According to DFT-r2SCAN, a Si dangling bond (backed by three O) near the interface of SiO2 on Si(001) (model 2) (2.6 Å into the amorphous SiO2 from interface 1, total charge 0, reaction: Si• + H2O → Si-OH + H) (remark: one path at one site in one model; the bonds that change differ from those named; the products have a lower arrangement; only H's modes are counted; not checked against measurements) has a ZPE(TS) − ZPE(initial state), H isotope of -0.219 eV, a ZPE correction to the forward barrier (D) of -0.155 eV, a zero-point vibrational energy correction to the reverse activation barrier, ordinary hydrogen (¹H) of 0.012 eV and a ΔZPE of the reverse barrier with deuterium of 0.009 eV.